DFT results

## RuAsO4 (space group #109), H substitutional on O (H_O) (next to 2 As and 1 Ru), on 1 of 16 sublattice sites
r2SCAN+D3(BJ)-ATM results
density of states within about 0.4 eV of the Fermi energy: 0.363 states/eV per atom

## InNi5V (space group #123)
DFT-r2SCAN results
density of states within about 0.4 eV of the Fermi energy: 0.685 states/eV per atom

## RhIr13Ti2 (space group #8), dopants close together
DFT-r2SCAN results
density of states within about 0.4 eV of the Fermi energy: 0.710 states/eV per atom
energy of the pair relative to the two isolated defects: 0.012 eV

## Ca3Pd2Ga3Ge (space group P31m), neutral Ge-on-Ga antisite, 27-atom cell
DFT-HSE06 results
density of states within about 0.4 eV of the Fermi energy: 0.314 states/eV per atom

## Pb4ZnNi2 (space group #12)
DFT-r2SCAN results
density of states within about 0.4 eV of the Fermi energy: 0.461 states/eV per atom

## Zr5Ge3 (space group #193), Si substitutional on Ge (Si_Ge), on 1 of 12 sublattice sites
r2SCAN+D3(BJ)-ATM+SOC results
density of states within about 0.4 eV of the Fermi energy: 0.496 states/eV per atom

## Al3Pt4Sr2Si (space group #21), neutral Pt monovacancy (V_Pt) (site 3 of 3), supercell of 30 atoms
DFT-r2SCAN results
density of states within about 0.4 eV of the Fermi energy: 0.473 states/eV per atom

## WGe2 (space group #139), Pd substitutional on W (Pd_W), on 1 of 9 sublattice sites
revTPSS results
density of states within about 0.4 eV of the Fermi energy: 0.257 states/eV per atom